DFT (PBEsol) gives a neutral interstitial F atom in trigonal MnO6PbTe (P312, no. 149) (supercell size: 27 atoms, reference: pure elements) (remark: not the ground state) a defect formation enthalpy ΔH_f of 0.03 eV. DFT-LDA gives a neutral Te vacancy defect (site 3 of 4) in a sheet of ReTe2 (36-atom supercell) an ionization energy of 4.66 eV. PBE0-1/3 gives monoclinic GePbRb2Se4Sn (Cm, no. 8) a theoretical VBM–CBM gap of 2.34 eV. r²SCAN+D3(BJ)-ATM predicts that orthorhombic AlHg2KS4 (I222, no. 23) has a V/N of 25.4 Å³/atom. hybrid DFT (HSE06) gives the (110) surface of Zr8Sn (I4/mmm) (6.8 Å film) (remark: doubtful: it includes the strain energy of another functional's geometry) a surface energy of 1.77 J m-2. DFT (PBEsol) predicts that Hf4BiAsP2 (P-6m2) has a theoretical VBM–CBM gap of 0.00 eV. DFT (PBEsol) predicts that tetragonal Be2GeLi4Sn (P-4m2, no. 115) has a mixing energy relative to Li2BeSn and Li2BeGe in the F-43m structure of 11.29 meV/atom. PET-OMat-S (machine-learned potential) predicts that a neutral Si vacancy defect (next to 3 Pt) in hexagonal IrMg4PtSi2 (P-6m2, no. 187) (supercell size: 32 atoms, reference: pure elements) has a defect formation enthalpy ΔH_f of 1.32 eV. hybrid DFT (HSE06) gives Ag incorporated on the Fe sublattice in monoclinic ClFeLiMoO4 (P2_1/m, no. 11) (1-in-4 replacement) a theoretical E_gap (HOMO-LUMO) of 1.632 eV, a cell spin magnetic moment of 13 μB and a largest local magnetic moment (spin contribution) of 4.103 μB. MS-B86bl gives neutral antisite La on the Al sublattice (site 1 of 3) in tetragonal Ag3Al4CuLa2 (P-4m2, no. 115) (supercell size: 40 atoms, reference: pure elements) (remark: doubtful: it includes the strain energy of another functional's geometry) a defect formation enthalpy ΔH_f of 1.17 eV. DFT (r2SCAN) predicts that a (100) slab of triclinic Au13Cu2 (P-1, no. 2) (d_slab = 9.9 Å) has a N(E) within ~0.2 eV of E_F of 0.298 states/eV per atom. DFT (r2SCAN) gives Cd substituting for Sn in Hf3C2Sn (P63/mmc) (1 in 6) a N(E) within ~0.4 eV of E_F of 0.225 states/eV per atom. DFT (PBEsol) predicts that NbMo3Cu2Al6 (P3m1) has a formation enthalpy of -0.25 eV per atom. rVV10 predicts that a freestanding sheet of monoclinic MoReS6Ti (Cm, no. 8) (1L) has a workfunction of 5.61 eV. DFT (PBEsol) gives monoclinic AlAsIn2PSb (Pm, no. 6) a mixing energy relative to In2AlPAs2 and In2AlPSb2 in the Pm structure of 3.950 meV/atom. PBEsol+DMFT gives a (100) slab of tetragonal Cu2FeInSe4 (I-42m, no. 121) (d_slab = 5.6 Å) a theoretical VBM–CBM gap of 0.00 eV. DFT (PBEsol) predicts that the (11-20) surface of Fe5Pt (R-3m) (3.9 Å film) (remark: not the ground state) has a workfunction of 4.63 eV. DFT (r2SCAN) gives a (11-20) slab of rhombohedral CaCuGaPd (R3m, no. 160) (d_slab = 4.3 Å) a N(E) within ~0.2 eV of E_F of 0.266 states/eV per atom. hybrid DFT (HSE06) predicts that a (110) slab of L21 Fe2GeMn (d_slab = 4.0 Å) has a theoretical VBM–CBM gap of 0.00 eV. TASK predicts that Cl incorporated on the S sublattice in tetragonal AlCu2GaS4 (I-42m, no. 121) (1-in-16 replacement) (remark: doubtful) has a cell spin magnetic moment of 0.111 μB and a largest local magnetic moment (spin contribution) of 0.037 μB. DFT (PBEsol) gives neutral antisite Co on the Nb sublattice in double perovskite CoNbO6Sr2 (Fm-3m, no. 225) (40-atom supercell) a cell spin magnetic moment of 6 μB and a largest local magnetic moment (spin contribution) of 2.604 μB. SevenNet-l3i5 (machine-learned potential) gives Se incorporated on the In sublattice in w-InN (1-in-24 replacement) a substitutional energy of 3.33 eV. DFT (r2SCAN) gives orthorhombic GePt2 (Pnma, no. 62) a N(E) within ~0.4 eV of E_F of 0.229 states/eV per atom. hybrid DFT (HSE06) gives trigonal As2Cu2Y (P-3m1, no. 164) a N(E) within ~0.4 eV of E_F of 0.353 states/eV per atom. DFT (r2SCAN) predicts that a (11-20) slab of hexagonal Ge2Mg4PdPt (P-6m2, no. 187) (d_slab = 4.4 Å) has a workfunction of 3.84 eV. PET-OMat-S (machine-learned potential) gives the (110) surface of Pd2B (Pnnm) (3.5 Å film) a surface energy of 1.21 J m-2. r²SCAN+D4 predicts that a freestanding sheet of monoclinic InSSb (C2/m, no. 12) (1L) has a CBM effective mass of 0.27 m_e. DFT (r2SCAN) predicts that a neutral Pd vacancy defect (site 1 of 5) in tetragonal ordered Zr0.5Ti0.5Pd7 (P4/mmm, no. 123) (32-atom supercell) has a N(E) within ~0.4 eV of E_F of 0.921 states/eV per atom. WC gives tetragonal GeNiTi (P4/nmm, no. 129) a N(E) within ~0.4 eV of E_F of 0.587 states/eV per atom. vdW-DF3-opt2 gives tetragonal La2Mg2NSb2 (I4/mmm, no. 139) (remark: doubtful: it includes the strain energy of another functional's geometry) a formation enthalpy of -1.07 eV per atom. DFT (r2SCAN) gives tetragonal Np (P4/nmm, no. 129) a N(E) within ~0.2 eV of E_F of 1.837 states/eV per atom. r²SCAN+SOC predicts that a (10-10) slab of hexagonal Ge2SiTi3Zr3 (P-62m, no. 189) (d_slab = 6.1 Å) (remark: doubtful: it includes the strain energy of another functional's geometry) has a surface energy of 2.28 J m-2.